[HISS + one-dimensional multiphonon theory with HSE06 coupling] m-HfO2, N_i defect, total magnetic moment 0 μB for q = +1 and 1 μB for q = 0, metastable configuration at q = +1 (remark: a lower electronic state was found; one vibration describes it poorly; the host also self-traps holes; such values missed their lab check badly, and real capture can be far faster): direct multiphonon hole capture cross-section at room temperature, charge state 0 = 1.2e-18 cm²
[r2SCAN + one-dimensional multiphonon theory with HSE06 coupling] beta-Si3N4, Al_Si defect, overall spin moment 1 μB when the defect charge is 0, 0 μB when it is -1 (remark: from an extrapolated curve; near or past the s-wave limit, so it only shows fast capture; such values missed their lab check badly, and real capture can be far faster): direct multiphonon hole capture cross-section at room temperature, charge state -1 = 7e-14 cm²